Sc2InAlN4 in P4/mmm, (110) surface, 6.7 Å film; r2SCAN; electron affinity: 3.3 eV
In3Al2P4As in C2, (100) surface plane, thickness t = 9.1 Å; PBEsol; electron affinity: 4.0 eV